Computed values

RPBE//rev-vdW-DF2 predicts that cyclo[C(CH2CH3)(SiI)CHCHCHCH]* -> cyclo[C(CH2CH3)(Si)CHCHCHCH]* + I* on Si-terminated NiSi2(111) has an intrinsic activation energy of the surface step, from the adsorbed reactant of 0.15 eV.